First-principles data

| crystal | case | theory | remark | Ru 3d5/2 BE (vs. E_F, one-point calibration to experiment) [eV] | Ru 3d5/2 core-level shift with respect to the substrate line [eV] |
|---|---|---|---|---|---|
| bare Ru(0001) | surface Ru atom (bonded to 9 Ru, and to O of the adsorbate; 0.1 Å above the adsorbate-free surface's top heavy atom; one of 3 alike) beside intact adsorbed Hf(OEt)4, coverage 0.63 per nm² | PBEsol ΔSCF on r2SCAN+rVV10 geometries | its lab check passed, but had no case like this | 279.89 | -0.10 |